First-principles data

HSE06-D3//r2SCAN+rVV10 run on SiHMe3 adsorbed on dried amorphous SiO2, with strained, exposed Si and 1.4 free OH per nm², intact molecule, surface coverage 0.69 nm^-2 (remark: the same calculation in r2SCAN+rVV10 missed its lab check; one small patch, and a learned potential made the glass; the surface is metastable, as it has a lower form; at best metastable, as a reacted form is lower in r2SCAN+rVV10) finished: adsorption energy (negative if bound) = -0.66 eV
RPBE-D3//r2SCAN+rVV10 run on Si(OEt)4 adsorbed on bare Si(100), with buckled dimers (p(2×2)), intact molecule, surface coverage 0.85 nm^-2 (remark: the same calculation in r2SCAN+rVV10 missed its lab check; at best metastable, as a reacted form is lower in r2SCAN+rVV10) finished: adsorption energy (negative if bound) = -1.25 eV